First-principles data

Al6 Ga1 Sb7 in I-4m2, #119, +0.5% biaxial strain in the (001) plane by GGA-PBEsol → mean electron effective mass 0.14 m_e